First-principles data

Calculations on non-crystalline Si0.63P0.25Y0.12O2.065 with r2SCAN with HSE06's shift (remark: a learned potential made the glass) yield a calculated Tauc gap energy E_T of 7.037 eV and a real part of the refractive index at 633 nm of 1.538.

Calculations on non-crystalline Se85Si15 with r2SCAN with HSE06's shift (remark: a learned potential made the glass; this method failed a lab check: Tauc gap, between like materials) yield a calculated Tauc gap energy E_T of 1.682 eV.

Calculations on non-crystalline Nb0.51Ta0.37La0.12O2.38 with r2SCAN with HSE06's shift (remark: a learned potential made the glass) yield a calculated Tauc gap energy E_T of 4.333 eV and a real part of the refractive index at 633 nm of 2.129.

Calculations on amorphous Al57Si31Mg12 oxide with r2SCAN with HSE06's shift (remark: a learned potential made the glass) yield a calculated Tauc gap energy E_T of 5.855 eV and a real part of the refractive index at 633 nm of 1.602.

With r2SCAN with HSE06's shift, we obtain for non-crystalline Si0.54Y0.26Mg0.2O1.67 (remark: a learned potential made the glass) a calculated Tauc gap energy E_T of 6.401 eV and a real part of the refractive index at 633 nm of 1.662.

With r2SCAN with HSE06's shift, we obtain for non-crystalline La0.58Ge0.24Hf0.18O1.71 (remark: a learned potential made the glass) a calculated Tauc gap energy E_T of 5.418 eV and a real part of the refractive index at 633 nm of 1.999.

Calculations on amorphous Bi67Zr33 oxide with r2SCAN with HSE06's shift (remark: a learned potential made the glass) yield a calculated Tauc gap energy E_T of 3.278 eV and a real part of the refractive index at 633 nm of 2.334.

With r2SCAN with HSE06's shift, we obtain for non-crystalline Si0.62Ge0.29Ca0.09O1.91 (remark: a learned potential made the glass) a calculated Tauc gap energy E_T of 5.842 eV and a real part of the refractive index at 633 nm of 1.532.